DFT results

crystal, functional, remark, "log10(k_rev/s⁻¹) at 300 °C, per site at unit coverages"
reaction CuI* + Zn* → ZnI* + Cu* on Cu(111), harmonic transition-state theory on RPBE//rev-vdW-DF2, "an adsorbate has partly split; no saddle, and the path may rise further", 11.6